DFT results

When the aqueous-phase reaction Si(CH2NH2)(OH)2-OSiH3 + F⁻ breaking the Si-O bond (cluster model of a low-k film or silane monolayer) (3 additional explicit water molecules, 1 M etchant, associative mechanism) is calculated with LC-ωPBE-D3(BJ)/SMD//B3LYP-D4 (remark: this method missed its lab check), the overall free-energy barrier ΔG‡ (25 °C, largest climb from the reactants or any earlier minimum) is 66.4 kJ/mol and the log10 of the pseudo-first-order Eyring rate constant per bond in s⁻¹ at 25 °C and 1 mol/L etchant is 1.2.

When the band of the antisymmetric N-H stretch of NH2 bonded to Si (the higher in wavenumber of 2 such; one mode per cell) at the reacting site before the step N-H* + SiMe3(NMe2) → N-SiMe3* + HNMe2 on NH2/NH-terminated amorphous Si3N4 (4.3 NH2/nm², 4.3 NH/nm²) (slab model with a cell area of 1.2 nm²) is calculated with r2SCAN+rVV10 (remark: not checked against measurements; one small patch, and a learned potential made the glass), the per-cell infrared absorption intensity for light polarized normal to the surface is 3.1 km/mol.

When a surface Si atom (bonded to Si and 2 Ge, and to Cl of the adsorbate; 0.5 Å below the adsorbate-free surface's top heavy atom) beside reacted Si2Cl6 (split into Cl5Si2 (on Ge) and Cl (on Si)) on uncovered (100) face of Si0.5Ge0.5, reconstructed into asymmetric dimers with primitive (2×2) periodicity (0.82 nm⁻² coverage) is calculated with r2SCAN on r2SCAN+rVV10 geometries (remark: one random arrangement of the alloy; other products may be lower), the ground-state Bader charge of Si is 0.79 e and the Bader charge of Si with the core hole (hole charge included) is -0.11 e.

We ran rev-vdW-DF2 on the band of the skeletal bend at CH bonded to two C and Hf (mixed with the bend of CH bonded to two C and Hf; skeletal bend at Hf bonded to 10 C, Cl and O; the higher in wavenumber of 2 such; 4 modes per cell) at the reacting site before the step O-Hf(C5H5)2Cl* + H2O → O-Hf(C5H5)2(OH)* + HCl (earlier: HfCp2Cl2 binds at O-H and loses Cl as HCl) on α-cristobalite SiO2(101) with 4.9 single silanols per nm² (1.6 nm² cell) (remark: not checked against measurements) and found that its per-cell infrared absorption intensity for light polarized normal to the surface is 1.0 km/mol.

When the band of the symmetric Rh-F stretch of F bonded to three Rh (one mode per cell) at the reacting site before the step F* + BF2* → BF3 (earlier: BF3 dissociates at its bond to F) on bare (111)-oriented Rh (slab model with a cell area of 1.0 nm²) is calculated with rev-vdW-DF2 (remark: such values missed their lab check in r2SCAN+rVV10), the ν̃_harm is 352 cm⁻¹.

We ran HSE06 on r2SCAN geometries on an O atom (bonded to 2 Ga and 1 Zn at 1.84 to 1.94 Å) in amorphous GaZnO_x (Ga/Zn = 5/1) (quenched sample no. 5, free of defects) (remark: such values missed their lab check; a learned potential made the glass) and found that its ¹⁷O quadrupolar coupling constant C_Q is 5.79 MHz.

When the recoil ejection of AlF from the surface of surface obtained by adding 6.7 F atoms per nm² to bare Al(110) (whole AlF group kicked away from the surface along its normal, ligands shared with neighbours included, 7 Al-Al and 1 F-Al surface bonds, Al 3.85 Å below the topmost atom, 0.90 nm² slab cell at 0 K, single trajectory, 4.446 eV recoil) is calculated with r2SCAN molecular dynamics, the atomic-sphere magnetic moment of the AlF group at t = 13.79 fs is 0.00 μ_B, the atomic-sphere magnetic moment of the AlF group at t = 26.03 fs is 0.00 μ_B, the atomic-sphere magnetic moment of the AlF group at t = 47 fs is 0.00 μ_B, the atomic-sphere magnetic moment of the AlF group at t = 79.69 fs is 0.00 μ_B, the atomic-sphere magnetic moment of the AlF group at t = 128.72 fs is 0.00 μ_B and the atomic-sphere magnetic moment of the AlF group at t = 171.22 fs is 0.00 μ_B.

When a Ga atom (with a share of the trapped electrons; neighbours O at 1.84, 1.91 and 1.94 Å; nearest metal Ga at 2.47 Å; 2.56 Å from the defect) at interstitial H (charge -1; as a hydroxyl; nearest metals Zn at 2.4 Å, Zn at 2.5 Å, Ga at 2.6 Å, Zn at 2.7 Å and Ga at 3.2 Å) in amorphous GaZnO_x (Ga/Zn = 1/2) is calculated with HSE06 on r2SCAN geometries (remark: such values missed their lab check; a learned potential made the glass; the structure isn't a minimum in HSE06; metals trap two of the electrons, and in HSE06 such forms are almost never as stable as charge +1; includes a lasting rearrangement of the glass), the ⁷¹Ga quadrupole coupling C_Q (eQV_zz/h) is -22.7 MHz and the electric-field-gradient (EFG) asymmetry η is 0.87.

When CF3C(O)CC(CF)O* → CC(O)CC(CF3)O* + F* on Al/Cu-terminated θ-CuAl2(101) is calculated with rev-vdW-DF2 (remark: this method missed its lab check), the energy barrier for the surface reaction from the adsorbed initial state is 0.23 eV.

When the (Ti_Hf + Al_Zr) complex in hafnium zirconate (Pc, No. 7) (polar orthorhombic phase, Hf and Zr in alternate (001) planes, charge -2, spin 1/2, about C1 symmetry, nucleus: Ti with 6 O at 2.02 to 2.20 Å, part of the defect and with the most spin) is calculated with HSE (remark: transition-metal guests' couplings missed their lab check; much of the isotropic part may be the PAW potential's error; the orbital term is left out, and may be large), the isotropic part of the ⁴⁷Ti hyperfine tensor is 42.7 MHz.

We ran HSE06 on r2SCAN geometries on an O atom (bonded to 2 Ga and 1 Zn; 3.38 Å from the defect) at an O vacancy holding one H (charge -1; as H on metal; the missing O was bonded to 1 Ga and 2 Zn; nearest metals Zn at 1.5 Å, Zn at 2.1 Å, Ga at 2.7 Å, Ga at 2.9 Å and Ga at 3.4 Å) in amorphous GaZnO_x (Ga/Zn = 1/1) (remark: such values missed their lab check; a learned potential made the glass; metals trap two of the electrons) and found that its ¹⁷O quadrupolar coupling constant C_Q is 5.24 MHz.

We ran PBE0-D3(BJ)/SMD//B3LYP-D4 on the oxidation of the Si–Si bond in the silicon cluster model SiHF2-SiH3 by ClO⁻ in aqueous solution (stepwise oxidation mechanism, 3 additional explicit waters, etchant concentration 1 mol/L) (remark: this method missed its lab check; the change with temperature is unreliable; another path, with a much lower barrier, may be taken instead; a deeper minimum may come first, from which it would be higher; rough, as its top isn't a saddle; only the oxidant's O transfer was searched, and its Cl transfer may be much faster) and found that its log10 of the pseudo-first-order Eyring rate constant per bond in s⁻¹ at 80 °C and 1 mol/L etchant is 5.6.

When an In atom (bonded to 5 O; to 6 O without the defect; 2.87 Å from the defect) at interstitial H (charge +1; as a hydroxyl; nearest metals Ga at 2.3 Å, In at 2.5 Å, Ga at 2.8 Å, In at 2.9 Å and Zn at 3.0 Å) in amorphous InGaZnO_x (In/Ga/Zn molar ratio 5/1/3) is calculated with LAK on r2SCAN geometries (remark: such values missed their lab check, which had only other elements; a learned potential made the glass; includes a lasting rearrangement of the glass), the ¹¹⁵In quadrupolar coupling constant C_Q is 237 MHz.

We ran HSE06 on r2SCAN geometries on an H atom (of a hydroxyl; nearest O at 0.978 and 1.91 Å; its O has Ga at 1.88 Å (which has 4 O), Ga at 1.96 Å (6 O)) at interstitial H (charge +1; as a hydroxyl; nearest metals Ga at 2.4 Å, Ga at 2.5 Å, Ga at 2.5 Å, Ga at 2.6 Å and Ga at 3.0 Å) in Ga2O3 (amorphous) (remark: such values missed their lab check, which had only other elements; a learned potential made the glass) and found that its ²H NMR quadrupolar coupling parameter C_Q is 0.249 MHz and its electric-field-gradient (EFG) asymmetry η is 0.07.

When a Ga atom (bonded to 5 O at 1.87 to 2.07 Å) in amorphous InGaO_x (In/Ga = 3/1) (quenched sample no. 5, free of defects) is calculated with HSE06 on r2SCAN geometries (remark: such values missed their lab check; a learned potential made the glass), the ⁷¹Ga quadrupole coupling C_Q (eQV_zz/h) is -25.6 MHz.

We ran r²SCAN on the (P_Si + Ge_Si) complex in 4H-carborundum (P63mc, No. 186) (4H, q = +1, Si site with 4 C at 1.89–1.90 Å and Si site with 4 C at 1.88–1.89 Å) and found that its mean Bader charge on 2 Si atoms at 3.4 Å from the defect centre is 2.77 e, its mean Bader charge on 2 Si atoms at 4.1 Å from the defect centre is 2.77 e and its atoms-in-molecules (AIM) charge of one silicon atom 4.6 Å from the defect's center is 2.76 e.

We ran HSE06-D3(BJ) on r2SCAN+rVV10 geometries on a SnSSe (S-Sn-Se from the bottom) on PtSe2 bilayer in AbC CbA stacking (site order bottom to top, uppercase = anion, coherently strained layers) (remark: not checked against measurements) and found that its electrostatic potential jump from the vacuum below to the vacuum above is 356.4 mV.

We ran TASK on interstitial C near the interface of nitrided SiO2 on the polar faces of 4H-SiC (0.6 Å into the amorphous SiO2 from interface 2, the C face, (000-1), of 4H-SiC against nitrided SiO2, bonded to 1 C + 1 O at charge +2, bonded to 1 C + 1 O + 1 Si at charge -2) (remark: one site in one model; one charge is only metastable; includes a wider rearrangement of the stack; the defect moves or rebonds away from this site; the same calculation in HSE06 missed its lab check) and found that its Fermi level above the 4H-SiC VBM at which charge states 0 and -1 have equal formation energy is 2.99 eV and its Fermi level above the 4H-SiC VBM at which charge states -1 and -2 have equal formation energy is 3.95 eV.

We ran r2SCAN+rVV10 on antipolar orthorhombic (Pbca) ZrO2 with Ga on 6.25% of the cation sites and compensating vacancies on 1.56% of the O sites (clamped to the polar phase's (111) plane at -2% biaxial strain, in its own lowest orientation, one quasi-random Zr30Ga2O63 cell) and found that its Q_Bader(Ga), mean is 2.01 e, its Q_Bader(Zr), mean is 2.68 e and its Q_Bader(O), mean is -1.34 e.

We ran HSE06 on r2SCAN+rVV10 geometries on ferroelectric orthorhombic (Pca2_1) ZrO2 with 3.12% uncompensated oxygen vacancies (per O site) (Zr32O62 supercell in its lowest-energy orientation, clamped to the -2% biaxially strained (001) plane of the polar phase) (remark: not checked against measurements) and found that its total energy difference with respect to the Pca2_1 ferroelectric film is -16.6 meV per formula unit.

When an ordered monolayer of the thiol C6HF5S (R-SH → RS* + H*, R = pentafluorophenyl, H* on a surface anion) on bare GaN(10-10) surface (packing density 3.04 molecules/nm², 1 per supercell) is calculated with rev-vdW-DF2 (remark: this kind of calculation missed its lab check), the monolayer thickness d between the uppermost atoms of the uncoated substrate and of the molecules, neglecting H is 5.7 Å.

We ran HSE06 on r2SCAN geometries on a Ga atom (bonded to 5 O; 3.76 Å from the defect) at an O vacancy holding one H (charge +1; as H on metal; the missing O was bonded to 3 In and 1 Ga; nearest metals Ga at 1.9 Å, In at 2.1 Å, In at 2.3 Å, In at 2.7 Å and In at 3.6 Å) in amorphous In-Ga oxide (In:Ga = 1:2) (remark: such values missed their lab check; a learned potential made the glass) and found that its ⁷¹Ga quadrupole coupling C_Q (eQV_zz/h) is 19.6 MHz.

When the V_Al defect in rhombohedral perovskite lanthanum aluminium oxide (total magnetization (μB): 1 for q = -2, 0 for q = -3) is calculated with HISS (remark: one charge is never the lowest (negative U); from an extrapolated curve; such values missed their lab check), the relaxation energy in charge state -2, from the equilibrium geometry of charge state -3 is 1.32 eV and the HR factor, q = -2, starting at the q = -3 geometry is 43.

When one adsorbed cobalt atom at a step with a triangular microfacet (B type) on the (0001) surface of magnesium is calculated with transition-state theory on r2SCAN+rVV10 (remark: this method missed its lab check on barriers; the search for paths was incomplete; the adatom is metastable, as it's lower once it enters or rearranges the surface; a saddle lies slightly off the traced path; only a scale, as the barrier is under 3 kT), the k_terrace per path for hopping (T = 25 °C) is 1.5e+12 s⁻¹, the k_terrace per path for hopping (T = 100 °C) is 1.7e+12 s⁻¹, the k_terrace per path for hopping (T = 250 °C) is 1.8e+12 s⁻¹ and the k_terrace per path for hopping (T = 400 °C) is 1.9e+12 s⁻¹.